Simulation summary

| crystal | space group | method | interband contribution to ε$_{2}$ at 3 eV | interband contribution to ε$_{2}$ at 5 eV |
|---|---|---|---|---|
| Ti4CuC2S | P-6m2 | DFT (r2SCAN) | 14 | 11 |